DFT results

gas-phase reaction GaH2(tBu) → GaH3 + Me2C=CH2 | PBE0-D3(BJ) (remark: the same calculation in ωB97M-V missed its lab check) | enthalpy of activation, ΔH‡, at T = 298 K for one step 128.2 kJ mol⁻¹ | activation entropy ΔS‡ at T = 298 K and p = 1 bar for a single step -27 J/(mol K)
gas-phase reaction SiCl3OC(CH3)(CHC(CH3)(O)) → CH3CCC(CH3)O + SiCl3OH | optB88-vdW//PBE0-D3(BJ) (remark: the same calculation in ωB97M-V missed its lab check on main-group barriers) | ΔH‡ at 298 K for one step 283.5 kJ mol⁻¹